DFT results

At the r2SCAN+rVV10 level, ZrCl4 adsorbed on Si(100)-(2×1), with one F on each dimer atom (coverage 0.85 per nm², reacted: split into ZrFCl3 (with F from the surface, on F) and Cl (on Si), 1 Zr-Cl bond opened) (remark: not checked against measurements; other products may be lower) shows an energy of reactive adsorption from the gas phase, negative for exothermic adsorption of -0.87 eV.
According to rev-vdW-DF2//r2SCAN+rVV10, F₂ on the α-cristobalite SiO₂(101) facet with 4.9 Si–CH₃ moieties per nm² (coverage 0.61 per nm², reacted: split into CH3F (with CH3 from the surface, unbound) and F (on Si), 1 F-F bond opened) (remark: not checked against measurements; other products may be lower) has an energy of reactive adsorption from the gas phase, negative for exothermic adsorption of -6.13 eV.